Calculated properties

| formula | case | method | remark | average F–H ICOHP of added F bonded to 1 H [eV] | average covalent bond order ICOBI between F and H for newly added F bonded to 1 H |
|---|---|---|---|---|---|
| diamond(111), with one H on each top C atom, after adsorbing 6.8 HF per nm² | 0.88 nm² cell | r2SCAN+rVV10 | a rebuilt layer, which a real surface needn't reach; from a provisional projection | -8.93 | 0.61 |